First-principles data

rVV10 run on Ruddlesden-Popper Ba2ZrO4 (I4/mmm), -1.5% biaxial strain in the (001) plane finished: calculated electronic band gap = 3.28 eV
HSEsol run on tetragonal In2GaP2Sb (I-4m2), at 0.5 GPa finished: calculated electronic band gap = 0.72 eV
r2SCAN run on monoclinic LaInSe2 (P21/m) finished: average volume per atom = 27.0 Å^3/atom
r2SCAN run on orthorhombic HfNb3N4 (Pmm2) finished: cell length a = 3.008 Å, b-axis lattice constant = 5.550 Å, c-axis length = 5.215 Å, mass per unit volume = 9.790 g/cc, mean nearest-neighbour distance = 2.211 Å
HSE06+D3 run on trigonal Ca2Al2S2Se3 (P-3m1) finished: mass per unit volume = 3.236 g/cc, mean nearest-neighbour distance = 2.446 Å, cell length a = 3.964 Å, c-axis length = 16.41 Å, ⟨d⟩ from the Ca site to its 6 NNs = 2.829 Å
r2SCAN run on NiAlH6 (R-3) (remark: without LO-TO splitting) finished: highest phonon wavenumber at q = 0 (without LO–TO splitting) = 2016 1/cm
MACE-MPA-0 (machine-learned potential) run on cubic Na3AuO (Pm-3m), +2% biaxial strain in the (001) plane finished: strain energy per atom = 3.571 meV/atom, avg. in-plane stress (+ = tension) = 1.365 GPa
PBEsol run on rhombohedral Ba2SrH3O3Br3 (R3), +2% uniaxial strain along [11-20], other dimensions held finished: lowest zone-center optical phonon frequency (negative if imaginary) = 38.37 1/cm, mean clamped-ion dielectric constant = 3.306, long-wavelength index of refraction (isotropic average) = 1.818
MACE-MPA-0 (machine-learned potential) run on triclinic Cs2Hg3Sn2S8 (P-1) finished: average volume per atom = 33.6 Å^3/atom
HISS run on tetragonal HfAlC2 (P4/mmm), +2.4% uniaxial strain along [001], other dimensions held (remark: without LO-TO splitting) finished: highest phonon wavenumber at q = 0 (without LO–TO splitting) = 625 1/cm
r2SCAN run on Sn2TeSe6 (C2/m) (remark: doubtful: it includes the strain energy of another functional's geometry) finished: formation enthalpy = -0.27 eV/atom
TASK run on ZrGeO4 (Cmmm), -0.75% uniaxial strain along [100] finished: calculated electronic band gap = 2.74 eV
SCAN+rVV10 run on tetragonal CdNiSnSe4 (I-4) (remark: not the ground state) finished: formation enthalpy = -0.33 eV/atom
MACE-MPA-0 (machine-learned potential) run on monoclinic NaCrTiS4 (Cm), at 10 GPa finished: lowest zone-center optical phonon frequency (negative if imaginary) = 111.9 1/cm
r2SCAN run on rhombohedral LiIrTe2 (R-3m) finished: lowest zone-center optical phonon frequency (negative if imaginary) = 62.52 1/cm
HSE06 run on tetragonal BaPbSe2 (P4/mmm) finished: calculated electronic band gap = 1.59 eV